Compound & Space group & System & Functional & Remark & Result \\
\hline
copper & Fm$\bar{3}$m, no. 225 & unsupported (111) film with a thickness of 1.24 nm, made, thickness: 6 atomic layers, adsorbate: O (ordered, top side only), coverage: 9 atoms/nm² & RPBE on rescaled r²SCAN geometries & functionals differ widely on its moments & maximum atomic magnetic moment 0.00 μB \\
nickel monosilicide & Pnma, no. 62 & isolated [001] wire in vacuum, 0.47 nm in diameter,, Ni$_4$Si$_4$ per period, 8 atoms in total & RPBE on rescaled r²SCAN geometries & - & maximum atomic magnetic moment 0.48 μB; lowest signed atom-resolved magnetic moment (positive along the largest moment) 0.00 μB; net total of the atom-resolved magnetic moments (8-atom cell) 1.81 μB \\
elemental rhodium & Fm$\bar{3}$m, no. 225 & unsupported (111) film with a thickness of 0.88 nm, made, 4 monolayers & PBEsol on rescaled r²SCAN geometries & - & maximum atomic magnetic moment 0.00 μB \\
tantalum monophosphide & I4$_1$md, no. 109 & isolated [100] wire in vacuum, 1.2 nm in diameter,, Ta$_{12}$P$_{12}$ per period, 24 atoms in total & PBEsol on rescaled r²SCAN geometries & functionals differ widely on its moments; another spin state competes & maximum atomic magnetic moment 0.17 μB; lowest signed atom-resolved magnetic moment (positive along the largest moment) -0.11 μB; net total of the atom-resolved magnetic moments (24-atom cell) 0.09 μB \\
ZrN & Fm-3m & free-standing 0.65 nm thick (110) film, 4 atomic layers & PBEsol on rescaled r²SCAN geometries & functionals differ widely on its moments & maximum atomic magnetic moment 0.00 μB \\
cobalt monosilicide & P2$_1$3, no. 198 & unsupported (110) film with a thickness of 0.62 nm, made, 12 atomic planes, top and bottom surfaces Si-terminated, each truncated 0.58 Å outside the adjacent Co/Si plane & PBEsol on rescaled r²SCAN geometries & functionals differ widely on its moments & maximum atomic magnetic moment 0.30 μB; lowest signed atom-resolved magnetic moment (positive along the largest moment) 0.00 μB; net total of the atom-resolved magnetic moments (16-atom cell) 1.16 μB \\
Ir & Fm-3m & free-standing 1.09 nm thick (110) film, 8 atomic layers, with 9.5 F atoms/nm² adsorbed in an ordered layer on the top face & PBEsol on rescaled r²SCAN geometries & functionals differ widely on its moments & maximum atomic magnetic moment 0.00 μB \\
VSi2 & P6222 & free-standing 0.65 nm diameter [2-1-10] nanowire, 12 atoms per repeat, as V4Si8 & RPBE on rescaled r²SCAN geometries & partly reconstructed from the ideal cut; functionals differ widely on its moments & maximum atomic magnetic moment 0.97 μB; lowest signed atom-resolved magnetic moment (positive along the largest moment) -0.82 μB; net total of the atom-resolved magnetic moments (12-atom cell) 0.01 μB \\
moly disilicide & I4/mmm, no. 139 & isolated [001] wire in vacuum, 1.28 nm in diameter,, Mo$_{25}$Si$_{50}$ per period, 75 atoms in total & PBEsol on rescaled r²SCAN geometries & functionals differ widely on its moments; its moments gain little, and may vanish with more k-points & maximum atomic magnetic moment 0.00 μB \\
cobalt metal & Fm$\bar{3}$m, no. 225 & unsupported (111) film with a thickness of 1.2 nm, made, 6 monolayers & r²SCAN on rescaled PBEsol geometries & - & maximum atomic magnetic moment 1.91 μB; lowest signed atom-resolved magnetic moment (positive along the largest moment) 1.88 μB; net total of the atom-resolved magnetic moments (6-atom cell) 11.34 μB \\
Os & P63/mmc & free-standing 0.41 nm thick (11-20) film, 3 atomic layers & r2SCAN meta-GGA & magnetic here, unlike the bulk, perhaps spuriously; functionals differ widely on its moments; another spin state competes & maximum atomic magnetic moment 0.45 μB; lowest signed atom-resolved magnetic moment (positive along the largest moment) -0.45 μB; net total of the atom-resolved magnetic moments (6-atom cell) 0.00 μB \\
titanium monoaluminide & P4/mmm, no. 123 & unsupported (111) film with a thickness of 0.23 nm, made, orientation relative to the four-atom cell axes, thickness of 1 atomic plane & RPBE on rescaled r²SCAN geometries & - & maximum atomic magnetic moment 1.33 μB; lowest signed atom-resolved magnetic moment (positive along the largest moment) 0.01 μB; net total of the atom-resolved magnetic moments (2-atom cell) 1.34 μB \\
IrAl & Pm$\bar{3}$m, no. 221 & unsupported (100) film with a thickness of 3.14 nm, made, atomic layers: 21, termination: Al on both faces & PBEsol on rescaled r²SCAN geometries & - & maximum atomic magnetic moment 0.11 μB; lowest signed atom-resolved magnetic moment (positive along the largest moment) 0.00 μB; net total of the atom-resolved magnetic moments (21-atom cell) 0.46 μB \\
TiN & Fm-3m & free-standing 3.06 nm thick (111) film, 25 atomic layers, both faces Ti-terminated & RPBE on rescaled r²SCAN geometries & - & maximum atomic magnetic moment 0.43 μB; lowest signed atom-resolved magnetic moment (positive along the largest moment) -0.08 μB; net total of the atom-resolved magnetic moments (25-atom cell) 0.70 μB \\
rhodium aluminide & Pm$\bar{3}$m, no. 221 & unsupported (100) film with a thickness of 3.13 nm, made, atomic layers: 21, termination: Al on both faces & RPBE on rescaled r²SCAN geometries & - & maximum atomic magnetic moment 0.21 μB; lowest signed atom-resolved magnetic moment (positive along the largest moment) -0.21 μB; net total of the atom-resolved magnetic moments (21-atom cell) 0.00 μB \\
tantalum monoarsenide & I4$_1$md, no. 109 & unsupported (100) film with a thickness of 1.21 nm, made, 7 monolayers & r2SCAN meta-GGA & magnetic here, unlike the bulk, perhaps spuriously; functionals differ widely on its moments & maximum atomic magnetic moment 0.14 μB; lowest signed atom-resolved magnetic moment (positive along the largest moment) -0.06 μB; net total of the atom-resolved magnetic moments (28-atom cell) 0.26 μB \\
tantalum(IV) carbide & Fm$\bar{3}$m, no. 225 & (110) cleavage, both surfaces Ta–C terminated, initial interplanar distance 1.58 Å at the cleavage plane & r2SCAN meta-GGA & r2SCAN probably overstates the clean faces' magnetism & maximum local magnetic moment at a rigid opening of 3.6 Å 0.14 μB; max. atomic magnetic moment (rigid cleavage, fully separated) 0.19 μB \\
ruthenium monosilicide & Pm$\bar{3}$m, no. 221 & isolated [100] wire in vacuum, 0.81 nm in diameter,, Ru$_6$Si$_6$ per period, 12 atoms in total & RPBE on rescaled r²SCAN geometries & functionals differ widely on its moments; its moments gain little, and may vanish with more k-points & maximum atomic magnetic moment 0.00 μB \\
columbium & Im$\bar{3}$m, no. 229 & isolated [100] wire in vacuum, 0.79 nm in diameter,, 9-atom repeat unit & RPBE on rescaled r²SCAN geometries & functionals differ widely on its moments & maximum atomic magnetic moment 0.33 μB; lowest signed atom-resolved magnetic moment (positive along the largest moment) 0.05 μB; net total of the atom-resolved magnetic moments (9-atom cell) 1.93 μB \\
ruthenium monoaluminide & Pm$\bar{3}$m, no. 221 & isolated [110] wire in vacuum, 0.8 nm in diameter,, Al$_8$Ru$_8$ per period, 16 atoms in total & PBEsol on rescaled r²SCAN geometries & - & maximum atomic magnetic moment 0.81 μB; lowest signed atom-resolved magnetic moment (positive along the largest moment) -0.02 μB; net total of the atom-resolved magnetic moments (16-atom cell) 3.54 μB \\
niobium monoarsenide & I4$_1$md, no. 109 & unsupported (112) film with a thickness of 0.68 nm, made, 6-atomic-layer slab, asymmetrically terminated, topmost layer Nb & PBEsol on rescaled r²SCAN geometries & functionals differ widely on its moments & maximum atomic magnetic moment 0.41 μB; lowest signed atom-resolved magnetic moment (positive along the largest moment) 0.00 μB; net total of the atom-resolved magnetic moments (12-atom cell) 1.40 μB \\
CoSi2 & Fm-3m & free-standing 1.32 nm diameter [110] nanowire, 41 atoms per repeat, as Co14Si27 & r2SCAN meta-GGA & magnetic here, unlike the bulk, perhaps spuriously; functionals differ widely on its moments; its moments gain little, and may vanish with more k-points; another spin state competes & maximum atomic magnetic moment 0.07 μB; lowest signed atom-resolved magnetic moment (positive along the largest moment) -0.07 μB; net total of the atom-resolved magnetic moments (41-atom cell) 0.02 μB \\
Pt & Fm-3m & free-standing 0.58 nm diameter [111] nanowire, 12 atoms per repeat & r²SCAN on rescaled PBEsol geometries & its moments gain little, and may vanish with more k-points & maximum atomic magnetic moment 0.70 μB; lowest signed atom-resolved magnetic moment (positive along the largest moment) 0.62 μB; net total of the atom-resolved magnetic moments (12-atom cell) 8.10 μB \\
elemental tantalum & Im$\bar{3}$m, no. 229 & isolated [111] wire in vacuum, 0.75 nm in diameter,, 7-atom repeat unit & r2SCAN meta-GGA & magnetic here, unlike the bulk, perhaps spuriously; functionals differ widely on its moments & maximum atomic magnetic moment 0.30 μB; lowest signed atom-resolved magnetic moment (positive along the largest moment) -0.30 μB; net total of the atom-resolved magnetic moments (7-atom cell) 0.00 μB \\
tantalum(III) nitride & P$\bar{6}$m2, no. 187 & isolated [2$\bar{1}$$\bar{1}$0] wire in vacuum, 0.92 nm in diameter,, Ta$_9$N$_9$ per period, 18 atoms in total & PBEsol on rescaled r²SCAN geometries & functionals differ widely on its moments; another spin state competes & maximum atomic magnetic moment 0.19 μB; lowest signed atom-resolved magnetic moment (positive along the largest moment) -0.03 μB; net total of the atom-resolved magnetic moments (18-atom cell) 0.28 μB \\
aluminium nitride & P6$_3$mc, no. 186 & cleavage along a (10$\bar{1}$0) plane decorated with H interstitials, B4 structure, planar density of hydrogen atoms 6.47/nm², equivalent to 1 in each primitive cell of the plane, zero net cell charge, atomic layers 1.79 Å apart at the cleavage plane, each half ending in Al and N & r2SCAN meta-GGA & - & maximum local magnetic moment at a rigid opening of 0.25 Å 0.30 μB; maximum local magnetic moment at a rigid opening of 0.45 Å 0.29 μB; maximum local magnetic moment at a rigid opening of 0.65 Å 0.28 μB; maximum local magnetic moment at a rigid opening of 0.9 Å 0.26 μB; maximum local magnetic moment at a rigid opening of 1.4 Å 0.24 μB; maximum local magnetic moment at a rigid opening of 2.2 Å 0.29 μB \\
Mo & Im-3m & free-standing 0.22 nm thick (110) film, 1 atomic layer & PBEsol on rescaled r²SCAN geometries & the relaxation wasn't fully converged; functionals differ widely on its moments & maximum atomic magnetic moment 0.00 μB \\
wolfram & Im$\bar{3}$m, no. 229 & unsupported (100) film with a thickness of 1.11 nm, made, 7 monolayers & PBEsol on rescaled r²SCAN geometries & the relaxation wasn't fully converged; functionals differ widely on its moments & maximum atomic magnetic moment 0.00 μB \\
titanium disilicide & Fddd, no. 70 & unsupported (001) film with a thickness of 1.7 nm, made, slab of 8 atomic planes plus an ordered array of 5.1 nitrogen adatoms per nm² on the upper face, indexed with a shortest and c longest & r2SCAN meta-GGA & magnetic here, unlike the bulk, perhaps spuriously; functionals differ widely on its moments & maximum atomic magnetic moment 0.45 μB; lowest signed atom-resolved magnetic moment (positive along the largest moment) 0.00 μB; net total of the atom-resolved magnetic moments (25-atom cell) 0.60 μB \\
elemental ruthenium & P6$_3$/mmc, no. 194 & isolated [2$\bar{1}$$\bar{1}$0] wire in vacuum, 0.44 nm in diameter,, 3-atom repeat unit & PBEsol on rescaled r²SCAN geometries & - & maximum atomic magnetic moment 0.77 μB; lowest signed atom-resolved magnetic moment (positive along the largest moment) 0.54 μB; net total of the atom-resolved magnetic moments (3-atom cell) 1.85 μB \\
titanium monosilicide & Pnma, no. 62 & isolated [001] wire in vacuum, 0.82 nm in diameter,, Ti$_9$Si$_9$ per period, 18 atoms in total & RPBE on rescaled r²SCAN geometries & - & maximum atomic magnetic moment 0.60 μB; lowest signed atom-resolved magnetic moment (positive along the largest moment) -0.13 μB; net total of the atom-resolved magnetic moments (18-atom cell) 0.39 μB \\
cobalt monoaluminide & Pm$\bar{3}$m, no. 221 & isolated [110] wire in vacuum, 0.93 nm in diameter,, Al$_{12}$Co$_{12}$ per period, 24 atoms in total & DFT (PBEsol) & - & maximum atomic magnetic moment 1.03 μB; lowest signed atom-resolved magnetic moment (positive along the largest moment) -0.02 μB; net total of the atom-resolved magnetic moments (24-atom cell) 6.44 μB \\